Simulation summary

DFT (r2SCAN) predicts that BaNiP(100) (Cmce) (spin-unpolarized) has a WF of 1.76 eV.